Compound  Symmetry  Case  Functional  Remark  Specific surface energy [J m-2]
AgAl4  C2/m  (100) surface, 4.1 Å film  DFT-LDA  doubtful: it includes the strain energy of another functional's geometry  1.19